{"compound": "hydroxylated MgO(111) (13.1 bridging OH/nm²)", "system": "W atom (in F5W; bonded to 5 F, and to O of the surface) of reacted WF6 (split into F5OW (with O from the slab, with no bond to the surface) and F (on Mg)), adsorbate coverage of 1.09 per nm²", "method": "HSE06 ΔSCF on r2SCAN+rVV10 geometries", "remark": "not checked against measurements; other products may be lower; less sure, as electrons probably drifted into a level that the hole pulls down; less sure for a transition metal in a compound", "W 4f7/2 binding energy shift relative to W bonded to 6 F in gas-phase WF₆ [eV]": -6.19}
{"compound": "hydroxylated (1̄11) surface of monoclinic ZrO₂ with 4.5 bridging OH groups per nm²", "system": "W atom (bonded to 6 F, and to 2 O of the surface) of intact adsorbed WF6, adsorbate coverage of 0.75 per nm²", "method": "PBEsol ΔSCF on r2SCAN+rVV10 geometries", "remark": "not checked against measurements; a bond of the surface opens; less sure, as electrons probably drifted into a level that the hole pulls down; less sure for a transition metal in a compound", "W 4f7/2 binding energy shift relative to W bonded to 6 F in gas-phase WF₆ [eV]": -3.72}
{"compound": "α-cristobalite SiO2(101) with 4.9 single silanols per nm²", "system": "W atom (in Cl3H2NW; bonded to N and 3 Cl, and to 2 O of the surface) of the adsorbed product of the step O-WCl4* + NH3 → O-WCl3(NH2)* + HCl (earlier: WCl5 binds at O-H and loses Cl as HCl), coverage 0.61 per nm²", "method": "HSE06 ΔSCF on r2SCAN+rVV10 geometries", "remark": "not checked against measurements; the product may have lower forms; about the mean of a spin-split line; less sure for a transition metal in a compound", "W 4f7/2 binding energy shift relative to W bonded to 6 F in gas-phase WF₆ [eV]": -5.54}
{"compound": "clean Co(0001)", "system": "W atom (in Cl4W; bonded to 4 Cl, and to 4 Co of the surface) of the adsorbed product of the step WCl5 → WCl4* + Cl*, adsorbate coverage of 1.19 per nm²", "method": "r2SCAN ΔSCF on r2SCAN+rVV10 geometries", "remark": "not checked against measurements; the program warned about the relaxation's electronic state; the product may have lower forms; about the mean of a spin-split line; may include a change of magnetic state; less sure for a transition metal in a compound", "EB(W 4f7/2) + Φ(adsorbate-free surface) − EB(W 4f7/2 of W bonded to 6 F in gas-phase WF₆) [eV]": -8.88, "final-state (FS) term of the W 4f7/2 CLS (ref. W bound to 6 F in WF₆ gas, adsorbate-free surface WF added) [eV]": -4.62}